Calculated properties

With MACE-MPA-0+D3(BJ) (machine-learned potential), we obtain for La2Ag2Ge3O10 (No. 139) a formation energy from the elements of -2.10 eV per atom. Calculations on TiVC2 (No. 123) with DFT (LDA) yield a formation energy from the elements of -0.71 eV per atom. Calculations on BiTaO4 (Cmmm) with DFT-PBEsol yield a formation energy from the elements of -2.12 eV per atom. Calculations on GaAl6BN8 (No. 111) with DFT-PBE yield a formation energy from the elements of -1.15 eV per atom.